Simulation summary

hexagonal GaN(10-10)/L-Mg2NF(101) heterojunction / r2SCAN+rVV10 with HSE06 band edges / barrier height for holes going from GaN to Mg2NF 0.252 eV / barrier height for electrons going from Mg2NF to GaN -0.221 eV
Im-3m Ta(110) on P4/nmm LaOCl(001) / r2SCAN+rVV10 with HSE06 band edges (remark: this method failed a lab check: a barrier's change between two metals on one substrate) / n-type barrier height 1.35 eV / p-type barrier height 4.25 eV